[r2SCAN] rhombohedral Sc4Pt2CuAu (space group No. 166): wavelength of the dip in reflectivity = 440 nm, reflectivity at the dip = 21 %